DFT results

Ru substituting for Al at the Σ3 (112)[1-10] symmetric tilt grain boundary in CsCl-type RuAl (one antisite atom per 0.87 nm²) was studied in DFT-r2SCAN (remark: not checked against measurements; the host has moments that may be an artifact), where its ΔE_seg for the lowest-energy segregation site, bulk RuAl substitutional reference (negative = attractive) equals -0.98 eV. Within DFT-r2SCAN, a S atom occupying an O lattice site complexed with a vacant O site in monoclinic hafnium(IV) oxide (in the energetically most favorable arrangement on its migration route) (remark: a rival form or path lies close; not checked against measurements) is found to have a relaxation volume for q = +2, EF at the VBM of 8.5 Å³ and a relaxation volume for q = +2, EF at the CBM of 10.2 Å³. Within r2SCAN-D4//ωB97X-D3(BJ), the gas-phase dissociative electron attachment e⁻ + IrClBr2 → IrBr2 + Cl⁻ (remark: not checked against measurements) is found to have a thermochemical onset at 0 K of -0.77 eV. An inhibitor layer of methanethiol (bound by MeSH → CH3S* + ½ H2) on Mo(110) (clean surface) (supercell area 1.54 nm², surface density 0.7 molecules per nm²) was studied in r2SCAN+rVV10 (remark: its electronic state is in doubt), where its surface coverage θ from the molecules' van der Waals radii equals 0.09, its largest opening diameter equals 11.3 Å and its mean vertical distance from the surface to the molecules' topmost atoms equals 4.1 Å. Within HSE06 ΔSCF on r2SCAN+rVV10 geometries, a surface Si atom (bonded to H and 3 Si; level with the surface's top heavy atom; one of 12 alike) of Si(110), with one H on each top Si atom is found to have a binding energy Eb of the silicon 2p3/2 level with respect to the vacuum level on a scale anchored to one measured peak of 104.18 eV and a Si 2p3/2 relative binding energy (substrate line set to zero) of 0.22 eV. Within HSE06 ΔSCF on r2SCAN+rVV10 geometries, a surface Sn atom (bonded to 5 O, and to Cl of the adsorbate; 1.5 Å below the adsorbate-free surface's top heavy atom; one of 2 alike) beside the adsorbed product of the step HfCl4 → HfCl3* + Cl* on bare r-SnO2(110) (rutile phase) (adsorbate coverage of 0.78 per nm²) (remark: its lab check passed, but had no case like this; the product may have lower forms) is found to have a Sn 3d5/2 relative binding energy (substrate line set to zero) of 0.53 eV. Within DFT-r2SCAN, polar orthorhombic (Pca21) ZrO2 with Sn on 3.12% of the cation sites and uncompensated vacancies on 3.12% of the O sites (stress-free, one quasi-random Zr31SnO62 cell, uniform polarization reversal with oxygen crossing the cation planes, through Pbcm) (remark: not checked against measurements) is found to have a ferroelectric switching barrier of 131.4 meV per formula unit, a total energy change on polarization reversal with the dopant configuration frozen of 14.7 meV per formula unit and a Ps along c (ΔP/2) of 67.9 μC cm⁻². Interstitial Co in NiSi2 (Fm-3m) was studied in RPBE (remark: not checked against measurements; the real crystal may never be dilute in its defects), where its formation energy relative to the most stable Co site in the extreme Ni-rich limit, where a native defect has zero formation energy equals 1.94 eV, its formation energy relative to the most stable Co site in the extreme Si-rich limit, where a native defect has zero formation energy equals 3.26 eV and its E_f − E_f,min for Co sites at mid-range chemical potentials equals 2.60 eV. gaseous Mo(NtBu)⁺ (cation of: (tert-butylimido)molybdenum) was studied in ωB97M-V//ωB97X-D3(BJ), where its ground-state multiplicity equals 4. An O atom (bonded to 2 In and 1 Zn; 3.15 Å from the defect) at interstitial H (charge -1; as H on metal; nearest metals In at 1.9 Å, In at 2.1 Å, Ga at 3.1 Å, Zn at 3.3 Å and Zn at 3.5 Å) in low-density amorphous InGaZnO4 (5.24 g/cm³) was studied in HSE06 on r2SCAN geometries (remark: such values missed their lab check; a learned potential made the glass; usually not the lowest form at this charge), where its ¹⁷O C_Q equals 6.23 MHz. CH3C(C)NCCH on the mixed cobalt/silicon-terminated CoSi (100) surface was studied in rev-vdW-DF2, where its net charge of the adsorbed species by Bader analysis equals -2.25 e, its Δφ on adsorption at 1.17 nm² per adsorbate equals -0.33 eV and its top harmonic vibrational frequency of the adsorbed species equals 3045 1/cm. Al-Li divacancy in Al3Li (Pm-3m) was studied in DFT-PBEsol (remark: the same calculation in r2SCAN missed its lab check on diffusion in compounds; its lowest form is 2 × Li vacancy plus Li on Al's site), where its E_f,eff (300 °C, stoichiometric composition) equals 1.60 eV. the gas-phase reaction AlCp3 + H2O → AlCp2(OH) + CpH was studied in PBE0-D3(BJ) (remark: not checked against measurements; the reactants first form a complex; the barrier from the reactants' complex may be much higher), where its one-step enthalpic barrier at 298 K, measured from the isolated reactants equals -34.6 kJ mol⁻¹ and its entropy of activation at 298 K and 1 bar (elementary step, from separated reactants) equals -173 J/(mol K). the gas-phase dissociation BCl2(acac)⁺ → BCl2 + acac⁺ (rearranged) (acac: acetylacetonato) was studied in ωB97M-V//ωB97X-D3(BJ) (remark: not checked against measurements), where its dissociation energy D_0 equals 4.85 eV. Within HSE06 on r2SCAN+rVV10 geometries, a t-Hf0.5Zr0.5O2 (110) slab in vacuum (P42/nmc, 6 cation layers) (indexed using lattice parameters 3.6, 3.6 and 5.2 Å, alternating planes of hafnium and zirconium, uptake of 1 HF per 26 Å² cell on each face) (remark: not checked against measurements) is found to have a bulk energy of the parent phase with respect to monoclinic P21/c bulk of 124.8 meV per cation. Within DFT-r2SCAN, an O atom (bonded to 1 In, 2 Ga and 1 Zn at 1.85 to 2.37 Å) in amorphous In-Ga-Zn-O (In:Ga:Zn = 2:2:1) (defect-free, melt-quenched sample 7) (remark: such values missed their lab check; a learned potential made the glass; the sign means little, as η is near 1) is found to have a ¹⁷O C_Q of 3.46 MHz and an asymmetry parameter η of the electric field gradient tensor of 0.95. The reaction Mo(CO)6 → MoC6O6(NH2)* (in which the surface's Si-N bond parts, with what it took from the surface in brackets) at a full inhibitor layer of butyltrihydroxysilane (bound by Si(nBu)(OH)3 + NH2* → SiC4H11O3* + NH3; 3.4 per nm²), less one molecule per cell, on a-Si3N4 slab terminated by NH2 (4.3 nm⁻²) and NH (4.3 nm⁻²) (lateral cell area 1.16 nm², under 10 Pa of gas) was studied in transition-state theory on optB88-vdW//r2SCAN+rVV10 (remark: not checked against measurements; its edge-sharing tetrahedra may be unusually reactive; one patch of a glass that a learned potential made; the reference layer relaxed to a lower form; the slab has a lower form; with estimated vibrations), where its common logarithm of the forward reaction rate coefficient (per second, from the adsorbed state) at 250 °C equals -9.1. Cleavage on the (001) plane of gallium sesquioxide (Ga2O3) (C2/m) (β-Ga2O3 type, a > c > b, monoclinic angle 104°, cut across a 0.71 Å interlayer spacing, O termination on both faces) was studied in DFT-r2SCAN, where its energy per unit area to pull the two half-crystals rigidly apart by 1.05 Å equals 2.857 J m-2, its energy per unit area to pull the two half-crystals rigidly apart by 1.4 Å equals 3.574 J m-2, its energy per unit area to pull the two half-crystals rigidly apart by 1.9 Å equals 4.187 J m-2, its energy per unit area to pull the two half-crystals rigidly apart by 2.6 Å equals 4.578 J m-2, its energy per unit area to pull the two half-crystals rigidly apart by 3.6 Å equals 4.758 J m-2 and its decohesion energy for complete rigid separation equals 4.834 J m-2. a substitutional nitrogen impurity (N_O) in an amorphous oxide of Ga and Zn in the atomic ratio 1:5 (oxygen position formerly bound to one gallium (1.82 Å) and three zinc atoms (1.96, 2.02, 2.38 Å)) was studied in HSE06 (relaxed in HSE06) (remark: a learned potential made the glass; not checked against measurements, and a related check on crystals missed; one site in one model), where its energy change on filling the oxygen vacancy from ½N2 (charge 0 before and -1 after, Fermi level at the conduction band edge, negative if favourable) equals 0.07 eV and its energy change on filling the oxygen vacancy from ½N2 (charge +2 before and -1 after, Fermi level at the conduction band edge, negative if favourable) equals -1.47 eV. Within DFT-r2SCAN, an ordinary In-O bond in the near-interface region of a-SiO2 on a-InGaZnO4, model 2 (0.4 Å into the amorphous SiO2 from interface 1, total charge 0, reaction: among the atoms of In-O + H2, a step that breaks H-H and forms In-H and O-H) (remark: one path at one site in one model; a more direct path may be much lower; not checked against measurements) is found to have a forward activation energy of 1.58 eV and a reverse activation energy of 0.23 eV. A Zn atom (bonded to 4 O; 2.46 Å from the defect) at interstitial H (charge -1; as a hydroxyl; nearest metals Zn at 2.5 Å, Zn at 2.5 Å, Zn at 2.5 Å, Ga at 3.2 Å and Ga at 3.2 Å) in amorphous In-Ga-Zn-O (In:Ga:Zn = 1:2:1) was studied in DFT-r2SCAN (remark: not checked against measurements; a learned potential made the glass; metals trap two of the electrons, and in HSE06 such forms are almost never as stable as charge +1; includes a lasting rearrangement of the glass; without the cell's charged background, about 0.2 eV higher per unit of positive charge; with the core hole its sign may differ), where its Zn 1s binding energy shift without final-state effects, relative to the Zn average in the defect-free film equals -0.24 eV and its initial-state Zn 1s core-level binding energy shift relative to the same atom in the defect-free structure equals -0.02 eV. the gas-phase reaction MoCl4(NCMe)2 → MoCl4(NCMe) + MeCN (NCMe: acetonitrile) was studied in CCSD(T)//PBE0-D3(BJ), where its bond dissociation enthalpy at 298 K equals 48.9 kJ mol⁻¹. monoclinic (P21/c) ZrO2 with Y on 6.25% of the cation sites and Nb on 6.25% of the cation sites (clamped to the polar phase's (001) plane at -2% biaxial strain, in its own lowest orientation, one quasi-random Zr28Y2Nb2O64 cell) was studied in r2SCAN+rVV10, where its CN_eff(O) equals 3.3 and its mean O bond length equals 2.120 Å. Within harmonic transition-state theory on optB88-vdW//rev-vdW-DF2, the reaction IrO(Cp)* → Ir(Cp)* + O* on Ir(211) (remark: the same calculation in rev-vdW-DF2 missed its lab check on barriers) is found to have a log₁₀ of the forward rate constant kf (s⁻¹) at 200 °C of 9.3, a log₁₀ of the forward rate constant kf (s⁻¹) at 300 °C of 9.9, a log₁₀ of the forward rate constant kf (s⁻¹) at 400 °C of 10.3 and a base-10 logarithm of the per-site reverse rate constant in s⁻¹ at 300 °C and unit coverages of 1.6. gaseous TiO(OH) (name: hydroxooxotitanium) was studied in r2SCAN-D4//ωB97X-D3(BJ) (remark: not checked against measurements), where its vertical IE equals 7.63 eV, its adiabatic IP equals 6.97 eV and its vertical electron affinity (VEA) equals 1.06 eV. Within LC-ωPBE, a Si dangling bond back-bonded to three O atoms near the SiO2/Si(110) interface (4.3 Å into the amorphous SiO2 from interface 2, total charge 0, reaction: Si• + H2 → Si-H + H) (remark: one path at one site in one model; the reactants have a lower arrangement; the products have a lower arrangement; the same calculation in HSE06 missed its lab check) is found to have an energy difference between final and initial states, E_f − Ei of 0.10 eV. Within PBE0-D3(BJ), gaseous Co(SiCl3)(CO)4 is found to have a dipole moment μ of 2.55 D, an energy of the highest-lying occupied molecular orbital of -8.16 eV, a theoretical ε_LUMO − ε_HOMO of 6.42 eV, a ZPE of 107.8 kJ mol⁻¹, a S°_298 of 520 J/(mol K) and a wavenumber of the strongest IR-active mode in the harmonic approximation of 2144 1/cm. Within r2SCAN-D4//ωB97X-D3(BJ), the gas-phase dissociation Fe(CO)4(NCMe) → Fe(CO)3(NCMe) + CO (NCMe: acetonitrile) (remark: not checked against measurements; the double hybrid and the other functionals disagree) is found to have a bond cleavage energy at 0 K of 1.42 eV. Within PBEsol ΔSCF on r2SCAN+rVV10 geometries, a Hf atom (in C6H18HfN3; bonded to 3 N, and to 3 Rh of the surface) of the adsorbed product of the step Hf(NMe2)4 → Hf(NMe2)3* + NMe2* on bare Rh(111) slab (adsorbate coverage of 1.01 per nm²) (remark: its lab check passed, but had no case like this; its calibration, in a metal, may not carry over; the product may have lower forms; less sure for a transition metal in a compound) is found to have an EB(Hf 4f7/2) (EF = 0, calibrated to one experimental line) of 14.76 eV. Within optB88-vdW//rev-vdW-DF2, the reaction CH3CHO* → CH2CHO* + H* on Ru(0001) (remark: not checked against measurements) is found to have an energy of reaction with all species adsorbed separately of -0.36 eV. Within CCSD(T)//PBE0-D3(BJ), the gas-phase reaction Cu(hfac)(CNMe) → Cu(hfac) + CNMe (CNMe: methyl isocyanide, hfac: hexafluoroacetylacetonato) is found to have a bond dissociation enthalpy at 298 K of 192.0 kJ mol⁻¹. Within DFT-PBEsol, interstitial C diffusion in m-zirconium(IV) oxide (path: the lowest for long-range travel along one line, charge +4) (remark: not checked against measurements) is found to have an activation barrier for hopping of 0.63 eV.